Sc2Pd3Au4 (space group C2/m, no. 12) | r²SCAN | volume 16.9 Å³ per atom
potassium hexafluoroiridate(IV) (space group P-3m1, no. 164), substitutional Sr on the K site (Sr_{K}), 1 in 6 | HSE06 | computed widest gap near the Fermi level 3.112 eV | computed gap between filled and empty levels 0.000 eV | net spin moment of the cell 2 μB | largest spin moment on one atom 0.522 μB
BaAu3Ge (space group P4/nmm), In substituting for Au (site 1 of 3), 8.33% In | LDA | density of states within about 0.4 eV of the Fermi level 0.392 states/eV per atom
Pb4Sn3S7 (space group Imm2), neutral Pb vacancy (site 3 of 4), 28-atom cell, from the pure elements | PET-OMat-S (machine-learned potential) | defect formation energy 1.45 eV
Ta2VO6 (space group P42/mnm), Sn substituting for V, 1 in 4 | HSE06 (remark: not the ground state) | computed widest gap near the Fermi level 1.028 eV | computed gap between filled and empty levels 1.028 eV | net spin moment of the cell 9 μB | largest spin moment on one atom 2.568 μB
Pd6SnBi2 (space group Cm, no. 8), substitutional Ge on the Sn site (Ge_{Sn}), 1 in 4 | optB88-vdW | density of states within about 0.4 eV of the Fermi level 0.395 states/eV per atom
copper(I) dicyanamide (space group Cmcm, no. 63), substitutional Ir on the Cu site (Ir_{Cu}), 16.7% Ir | HSE06+D3(BJ) (remark: doubtful) | computed widest gap near the Fermi level 1.031 eV
ZrCuSi (space group Pnma, no. 62), substitutional Zn on the Cu site (Zn_{Cu}), 1 in 8 | r2SCAN+SOC | density of states within about 0.4 eV of the Fermi level 0.394 states/eV per atom
La2IrPt3Si4 (space group P-4m2, no. 115), substitutional Ga on the Pt site (Ga_{Pt}) (4-fold site), 1 in 12 | PBEsol | density of states within about 0.4 eV of the Fermi level 0.475 states/eV per atom
ZrTiB (space group Cm, no. 8) | SevenNet-l3i5 (machine-learned potential) | transverse speed of sound in a polycrystal 2.946 km/s | elastic Debye temperature 398.8 K
Ag5CuSn2 (space group Fmm2, no. 42), neutral vacancy on the Ag sublattice (V_{Ag}) (site 2 of 5), 32-atom cell, from the pure elements | OFR2 (remark: doubtful: it includes the strain energy of another functional's geometry) | defect formation energy 0.50 eV
WRh3 (space group Pmmn, no. 59) | PBEsol | density of states within about 0.2 eV of the Fermi level 0.820 states/eV per atom | shear modulus (Hill average) 156.0 GPa | Young's modulus (Hill average) 402.2 GPa | Poisson's ratio (Hill average) 0.289 | longitudinal speed of sound in a polycrystal 5.978 km/s | transverse speed of sound in a polycrystal 3.255 km/s
LiAlSe2 (space group I-42d), (110) surface, 4.1 Å film | HSE06+BSE | binding energy of the lowest direct exciton 1.613 eV | energy of the lowest bright exciton 2.749 eV
Ga5As2Sb3 (space group Cm, no. 8) | LDA | density of states within about 0.4 eV of the Fermi level 0.053 states/eV per atom
ScAsS (space group P4/nmm), (100) surface, 7.3 Å film | PET-OMat-S (machine-learned potential) | surface energy 0.62 J/m²
TaTi2Si3 (space group P2/m, no. 10), (100) slab, 11.2 Å film | PET-OMAD-S (machine-learned potential) | surface energy 1.87 J/m²
Cs2PbSbH (space group P21/m, no. 11), (010) slab, 9.3 Å film | PBEsol+D3(BJ) (remark: doubtful: it includes the strain energy of another functional's geometry) | surface energy 0.51 J/m²
HfNi11P (space group C2/m, no. 12), neutral vacancy on the Ni sublattice (V_{Ni}) (next to 10 Ni), 26-atom cell, from the pure elements | r²SCAN (remark: doubtful: the cells may be in different spin or electronic states, so their differences needn't come from the stated change) | defect formation energy 0.99 eV
Zn3Ta2O8 (space group C2/c, no. 15), substitutional Au on the Zn site (Au_{Zn}) (site 2 of 2), 1 in 6 | HSE06 | substitution energy 5.16 eV
wurtzite zinc(II) selenide, substitutional Cr on the Zn site (Cr_{Zn}), 1 in 18 | r²SCAN | lattice constant a 4.000 Å | lattice constant c 6.603 Å | mean distance from the doped site to its 4 nearest neighbours 2.512 Å | change in volume per atom 0.486 %
Co2PdSe4 (space group C2/m, no. 12) | r²SCAN | energy of formation -0.31 eV per atom
Cd5Hg2Te7 (space group Cm, no. 8), substitutional As on the Te site (As_{Te}) (site 3 of 7), 1 in 21 | r²SCAN | substitution energy 1.39 eV
BaAsF (space group Cmcm, no. 63), (001) slab, 10.8 Å film | r²SCAN | surface energy 0.43 J/m²
NaLiBe2P2 (space group P-3m1, no. 164), neutral vacancy on the Li sublattice (V_{Li}), 54-atom cell, from the pure elements | PET-MAD-S 1.6 (machine-learned potential) | defect formation energy 1.87 eV